When a random distribution of niobium vacancies in Al3Nb [I4/mmm] (D0₂₂-type, defect concentration 48% on the niobium sublattice, 12.0 per 100 sites overall) is calculated with DFT-PBEsol (remark: a cell changed shape, which a film might not allow), the minimum interatomic distance r_min for Nb-Nb pairs is 3.55 Å, the minimum Nb–Al nearest-neighbor distance is 2.64 Å and the minimum interatomic distance r_min for Al-Al pairs is 2.50 Å.